r2SCAN meta-GGA gives PdBi2 on 6H-SiC(0001) an interface energy E_int of 1.41 J/m^2.
r2SCAN meta-GGA predicts that the ZrGa/4H-SiC(0001) interface has an interface energy E_int of 1.86 J/m^2.
r2SCAN meta-GGA predicts that the Ti3Cu4/AlGaAs2(110) interface has an interface energy E_int of 0.25 J/m^2.
r2SCAN meta-GGA predicts that the TaC/GaN(0001) interface has an interface energy E_int of -0.19 J/m^2.